Calculated properties

We ran DFT (r2SCAN) on an O atom (bonded to 4 Zn; 3.62 Å from the defect) at an O vacancy holding two H (charge 0; as two H on metals; the missing O was bonded to 4 Zn; nearest metals Zn at 1.9 Å, Zn at 1.9 Å, Zn at 2.3 Å, Zn at 2.4 Å and Zn at 3.1 Å) in amorphous indium zinc oxide with an atomic In:Zn ratio of 1:5 (remark: such values missed their lab check; a learned potential made the glass; the sign means little, as η is near 1) and found that its ¹⁷O quadrupole coupling constant (C_Q) is 1.36 MHz and its electric field gradient asymmetry parameter is 0.95.

We ran DD-r²SCAN on Cl(O)–Cl(O) in cuprite (Cu2O) (lowest formation energy configuration for each q) (remark: not checked against measurements) and found that its relaxation volume for q = -1, EF at the VBM is -7.2 Å^3 and its relaxation volume (charge state -1, electron reservoir at the CBM) is -10.5 Å^3.

We ran DFT-LDA on α-In2Se3-type monolayer Al2SSe2 (Se-Al-S-Al-Se, bottom to top) (in a form with sixfold metals and the middle anion off-centre, on its own relaxed lattice) (remark: not checked against measurements) and found that its energy relative to the polar form is 67.19 meV per 5-atom cell.

When single Se atom on free-standing 1L h-BN with a single B vacancy rimmed by 3 substitutional O atoms (at its landing spot on the sheet) is calculated with r²SCAN+rVV10 (remark: within the noise), the 2nd highest guest harmonic frequency in the rigid-sheet approximation is 78 cm-1 and the 3rd highest harmonic normal-mode frequency of the guest with all host atoms frozen is 73 cm-1.

We ran HSE06 on r²SCAN geometries on a Ga atom (neighbours O at 1.78, 1.85 and 1.86 Å; H at 1.57 Å; nearest metal Zn at 2.83 Å; 1.57 Å from the defect) at an O vacancy holding two H (charge 0; as two H on metals; the missing O was bonded to 2 Ga and 1 Zn; nearest metals Ga at 1.7 Å, Zn at 1.8 Å, Ga at 2.1 Å, Ga at 3.0 Å and Ga at 3.3 Å) in amorphous gallium zinc oxide with an atomic Ga:Zn ratio of 2:1 (remark: such values missed their lab check; a learned potential made the glass) and found that its ⁷¹Ga quadrupolar coupling constant C_Q is 15.9 MHz and its electric field gradient asymmetry parameter is 0.78.

When a freestanding 0.47-nm-diameter nanowire oriented along the [100] direction of OsSi in Pm-3m, cubic (4 atoms per unit cell, composition Os2Si2, T = 300 K, transport along the wire axis) is calculated with PBEsol + non-self-consistent spin-orbit coupling on rescaled r²SCAN geometries (remark: not checked against measurements; run without spin, though it may be magnetic), the conductance in the ballistic limit is 3.33 G₀, the ballistic Landauer conductance per cross-sectional area G/A is 1.49 ×10¹⁵ S/m², the ballistic conductance per area normalized to the bulk value is 4.21 and the ratio of electrical conductivity to that of the bulk for a common constant relaxation time is 2.16.

We ran r²SCAN+rVV10 on the reaction O-AlMe(OiPr)* + H2 → O-AlH(OiPr)* + CH4 (co-reactant's ligand exchange; following O-H* + AlMe2(OiPr) → O-AlMe(OiPr)* + CH4; the grafted Al is bonded to one O and one OH of the surface) on OH-terminated α-cristobalite SiO2(101) with 4.9 OH nm⁻² as single silanols (A_cell = 1.63 nm²) and found that its slab HOMO energy vs. vacuum before reaction is -6.75 eV, its lowest unoccupied orbital energy of the unreacted slab on the vacuum scale is -1.47 eV and its Δμ⊥ per cell (TS minus unreacted surface, positive toward vacuum) is 0.12 e Å.

When aluminum vacancy diffusion in RhAl in Pm-3m, cubic (self-diffusion) is calculated with optB86b-vdW on r²SCAN geometries (remark: not checked against measurements; activation energies built on it missed their lab check), the Em (3D) is 1.96 eV.

When a free-standing (100) film of 6 cation layers cut from polar orthorhombic (Pca21) ZrO2 (polar axis c, 1×2 cell, bare, doped with 1 Ca for Zr and 1 O vacancy per 51 Å² cell, dopants in the second cation layer) is calculated with PBEsol on r²SCAN+rVV10 geometries (remark: not checked against measurements), the energy of solution per Ca ion, rock-salt CaO taken up, monoclinic ZrO2 given off is 0.411 eV per Ca and the vacuum-level offset of the doped film minus that of the undoped film (dopant-side face relative to the opposite face) is 0.48 eV.

We ran DFT (r2SCAN) on a Zn atom (bonded to 4 O; to 5 O without the defect; 3.72 Å from the defect) at an O vacancy holding two H (charge 0; as two H on metals; the missing O was bonded to 4 Zn; nearest metals Zn at 1.9 Å, Zn at 1.9 Å, Zn at 1.9 Å, Zn at 2.2 Å and Ga at 3.5 Å) in non-crystalline In–Ga–Zn oxide with [In]:[Ga]:[Zn] = 5:1:6 (remark: such values missed their lab check; a learned potential made the glass) and found that its zinc-67 quadrupolar coupling C_Q is -14.7 MHz and its electric field gradient asymmetry parameter is 0.81.

When Ru(i) in α-Al2O3 in R-3c, rhombohedral (charge +3, spin 1/2, about C1 symmetry, nucleus: Al with 6 O at 1.85 to 1.99 Å, 3.37 Å from the atom with the most spin, the higher in isotropic coupling's size of 2 such) is calculated with PBEsol on HSE06 geometries, the local spin population from Voronoi analysis is 0.005 electrons.

When Zn2SnO4 (P4122) with 12.5% of the Zn sites occupied by Mo (3.1×10²¹ cm⁻³) (ordered array of neutral impurities, 6 nearest-neighbor O, pure host's r2SCAN lattice, spin-orbit coupling neglected) is calculated with DFT (r2SCAN) (remark: not checked against measurements; the Fermi level is uncertain), the εF − εc is 1.774 eV.

We ran PBEsol + non-self-consistent spin-orbit coupling on rescaled r²SCAN geometries on a free-standing (110) nanofilm (thickness 4.09 nm) of WSi2 in I4/mmm, tetragonal (18-layer slab at 300 K, current in the [1-1-1] direction) (remark: not checked against measurements) and found that its conductance per unit width in the ballistic limit is 11.1 G₀/nm, its ballistic Landauer conductance per cross-sectional area G/A is 0.211 ×10¹⁵ S/m², its ballistic conductance per area normalized to the bulk value is 1.29 and its ratio of electrical conductivity to that of the bulk for a common constant relaxation time is 0.730.

When Li on Ga's site next to S on O's site in β-Ga2O3 in C2/m (in its lowest form at each charge) is calculated with DFT (r2SCAN) (remark: not checked against measurements), the defect relaxation volume for q = 0 is 7.5 Å^3, the strain derivative of the formation energy in charge state 0 under tensile biaxial strain in the (001) plane is -79 meV/% and the dE_f/dε (uniaxial stress ∥ [100], tensile ε > 0, q = 0) is -48 meV/%.

We ran PBEsol on HSE06 geometries on V(C)–Sc(Si) in 4H-SiC (4H polytype, charge -2, spin 1/2, on the hexagonal site of C and the quasi-cubic site of Si, about Cs symmetry, nucleus: Sc with 4 C at 2.18 to 2.95 Å, part of the defect and with the most spin) (remark: transition-metal guests' couplings missed their lab check) and found that its isotropic ⁴⁵Sc hyperfine coupling constant A_iso is 9.18 MHz and its axial anisotropic part b of the scandium-45 hyperfine tensor (A∥ = a + 2b) is 28.4 MHz.

When the reaction AlBrCl3* → AlCl3* + Br* on Al-terminated D023-ZrAl3(110) is calculated with harmonic transition-state theory on r²SCAN+rVV10//rev-vdW-DF2 (remark: the same calculation in rev-vdW-DF2 missed its lab check on barriers; no saddle, as the path falls straight to the products; a reactant or product has no intact minimum), the common logarithm of the rate constant of the back reaction in s⁻¹ per site, at 300 °C and unit coverages is 7.2.

We ran DFT (PBEsol) on Sn_4 on O-terminated TiN(111), O filling every site of the next N layer (most stable structure located, not reacted with the substrate) (remark: the same calculation in r2SCAN+rVV10 missed its lab check; an idealized termination) and found that its average adatom–adatom binding energy per atom of the cluster, isolated-adatom reference (positive = attractive) is -0.15 eV, its dissociation energy for loss of one atom as an isolated adatom is 0.46 eV and its splitting energy into 2-atom + 2-atom adsorbed clusters is 0.86 eV.

We ran DD-RSH-CAM on C(B) in Al7BN8 in Cm, monoclinic (alloy with an ordered atomic arrangement) and found that its nearest-neighbor C-N distance (charge state -2) is 1.52 angstrom and its displacement of C from the lattice site in charge state -2 is 0.93 angstrom.

We ran harmonic transition-state theory on optB88-vdW//rev-vdW-DF2 on the reaction MoNBr2* + H* → MoNBr* + HBr* on Mo/N-terminated β-Mo2N(001) (remark: the same calculation in rev-vdW-DF2 missed its lab check on barriers; no saddle, and the path may rise further) and found that its log10 of the site-normalized forward rate constant in s⁻¹ at unit coverages, 200 °C is -11.7, its log10 of the site-normalized forward rate constant in s⁻¹ at unit coverages, 300 °C is -7.2, its log10 of the site-normalized forward rate constant in s⁻¹ at unit coverages, 400 °C is -4.1 and its common logarithm of the rate constant of the back reaction in s⁻¹ per site, at 300 °C and unit coverages is 7.4.

When gaseous IrCp(CO)(thf) (name: carbonyl(cyclopentadienyl)(tetrahydrofuran)iridium) is calculated with binary-encounter-Bethe (BEB) theory on Hartree-Fock orbitals with an ωB97M-V threshold (remark: not checked against measurements), the total cross section for ionization by electron impact at 8 eV is 0.685 Å², the total cross section for ionization by electron impact at 10 eV is 1.61 Å², the total cross section for ionization by electron impact at 12 eV is 3.16 Å², the total cross section for ionization by electron impact at 15 eV is 5.79 Å², the total cross section for ionization by electron impact at 20 eV is 11.7 Å² and the total cross section for ionization by electron impact at 30 eV is 21.1 Å².

We ran HSE06 on r²SCAN geometries on an O atom (bonded to 2 In and 2 Zn; 3.25 Å from the defect) at interstitial H (charge +1; as a hydroxyl; nearest metals Zn at 2.3 Å, In at 2.5 Å, In at 2.6 Å, In at 2.8 Å and In at 2.9 Å) in amorphous indium zinc oxide with an atomic In:Zn ratio of 1:2 (remark: such values missed their lab check; a learned potential made the glass) and found that its ¹⁷O quadrupole coupling constant (C_Q) is 0.99 MHz.

When (CH3)3CNH2* on C6H6-precovered Mo(110), 1.7 C6H6 nm⁻² (slab cell with a surface area of 1.75 nm²) is calculated with optB88-vdW//rev-vdW-DF2 (remark: the same calculation in rev-vdW-DF2 missed its lab check on clean surfaces; the clean surface's cell may differ in width), the E_ads − E_ads(clean surface), positive if weaker is 0.14 eV.

When a single Co adatom on one layer of pseudomorphic Ru on Rh(111) is calculated with DFT (PBEsol) (remark: the added element's arrangement is assumed), the shortest adatom–Ru bond length at the global-minimum site is 2.31 angstrom, the height above the topmost atom of the clean surface at the most stable adsorption site is 1.63 angstrom, the q_Bader at the most stable adsorption site is 0.14 e, the size of the adatom's Hirshfeld spin moment at its lowest-energy binding site is 1.64 Bohr magnetons and the energy in the hcp hollow less that in the fcc hollow is -0.169 eV.

When a free-standing (110) film of 6 cation layers cut from rutile (P42/mnm) GeO2 (2×1 cell, bare, doped with 2 Sc for Ge and 1 O vacancy per 36 Å² cell, dopants in the outermost cation layer) is calculated with r²SCAN+rVV10 (remark: not checked against measurements), the solution energy (taking up bixbyite Sc2O3 and giving off rutile GeO2) is 0.182 eV per Sc and the vacuum-level offset of the doped film minus that of the undoped film (dopant-side face relative to the opposite face) is -0.96 eV.

We ran DFT (r2SCAN) on antipolar orthorhombic Pbca Hf0.5Zr0.5O2 (polar-phase (101) in-plane lattice, ε∥ = +2%, this phase in its lowest-energy epitaxial orientation, single quasirandom Hf16Zr16O64 supercell) (remark: not checked against measurements) and found that its shortest lattice parameter of the pseudocubic cell is 5.059 angstrom, its median of the three pseudocubic lattice parameters is 5.152 angstrom and its max(apc, bpc, cpc) is 5.284 angstrom.

We ran harmonic transition-state theory on RPBE//rev-vdW-DF2 on cyclo[CH2CH2CH2CH2CH2]* → cyclo[CH2CH2CH2CH2CH]* + H* on the Si/Ti-terminated C54-TiSi2(131) surface (axes a < b < c) and found that its common logarithm of the rate constant of the back reaction in s⁻¹ per site, at 300 °C and unit coverages is 10.2 and its log10 of the reaction probability per gas-surface collision at 300 °C is -12.8.

We ran LC-ωPBE-D3(BJ)/SMD//B3LYP-D4 on F⁻-induced Ge–Si bond scission in the SiGe model cluster GeH2(SiH3)-SiH3 in water (etchant at 1 mol/L, no additional explicit waters, direct adduct-free path) (remark: this method missed its lab check; the change with temperature is unreliable; rough, as its top isn't a saddle; with so few waters the barrier may be far off; ωB97M-V's barriers for Ge and SiGe are far above those from measured etch rates) and found that its common logarithm of the transition-state theory (TST) rate per bond per second in 1 molar etchant at 80 °C is -5.4.

When La(Hf)–C(O) in monoclinic HfO2 (charge +2, spin 1/2, on the O site with 3 Hf at a mean 2.08 Å, about C1 symmetry, nucleus: C with 2 O at 1.40 to 1.42 Å and 2 Hf at 2.37 to 2.47 Å, part of the defect and with the most spin) is calculated with r²SCAN on HSE06 geometries, the local spin population from Voronoi analysis is 0.621 electrons.

When Ta(Cd) in sphalerite-type CdTe (total spin moment of 1 μB in the +2 charge state and 2 μB in the +1 charge state) is calculated with hybrid DFT (HSE06) (remark: such barriers missed their lab check, and real ones can be far lower), the electron capture barrier Eb (classical, CCD, initial charge state q = +2) is 0.57 eV, the non-radiative electron-capture barrier by Marcus theory, starting from charge state +2 is 0.61 eV, the ΔEb for hole capture, q = +1 (classical, from potential energy curves along the configuration coordinate) is 0.07 eV and the activation barrier for capture of a hole at charge +1, Marcus model is 0.06 eV.

When rhenium diffusion by exchange with a vacancy in Ti2AlN in P63/mmc, hexagonal (occupying the Al lattice site, associated with a missing Al atom) is calculated with RPBE on r²SCAN geometries (remark: the same calculation in r2SCAN missed its lab check; diffusion in real samples may be far faster), the activation energy of diffusion with equilibrium vacancies, referenced to bulk Al is 3.96 eV.

When an In atom (bonded to 6 O; 3.56 Å from the defect) at an O vacancy with one H 3.6 Å away (charge -1; as H on metal; the missing O was bonded to 2 In and 2 Zn; the metals nearest to the vacant site are In at 1.8 Å, In at 2.1 Å, Zn at 2.3 Å, Zn at 2.4 Å and In at 3.5 Å) in non-crystalline In–Ga–Zn oxide with [In]:[Ga]:[Zn] = 1:1:4 is calculated with HSE06 on r²SCAN geometries (remark: such values missed their lab check, which had only other elements; a learned potential made the glass; it may ionize in a larger cell; metals trap two of the electrons, and in HSE06 such forms are almost never as stable as charge +1), the ¹¹⁵In quadrupolar coupling constant C_Q is 201 MHz.

We ran hybrid DFT (HSE06) on a Si dangling bond (backed by two O and one Si) near the interface of SiO2 on Si(001) (model 2) (0.9 Å into the amorphous SiO2 from interface 1, total charge 0, reaction: Si-H + NH3 → Si-NH2 + H2) (remark: one path at one site in one model; not checked against measurements) and found that its initial-state energy relative to the isolated neutral passivated site and gas-phase NH3 is 0.00 eV, its transition-state energy relative to the isolated neutral passivated site and gas-phase NH3 is 1.31 eV and its final-state energy EFS measured from the neutral passivated site and gas-phase NH3 at infinite separation is 0.51 eV.